Q: What does r2SCAN give for a V_S⁰ center (site 1 of 4) in wurtz-kesterite SnCoLi2S4 (supercell of 32 atoms)?
A: The total magnetization of the cell is 12 μ_B and the maximum local spin moment is 2.413 μ_B.

Q: What does r2SCAN give for Fe substituting for Ni in Ru4NiAl5 (P4/mmm) (1 in 4) (remark: doubtful)?
A: The total magnetization of the cell is 2.488 μ_B.